Simulation summary

1. IrCu2Al6 [P2/m]: PET-OMAD-S (machine-learned potential) volume 16.2 Å³ per atom
2. PdCo [R-3m]: vdW-DF-cx (remark: not the ground state) volume 12.9 Å³ per atom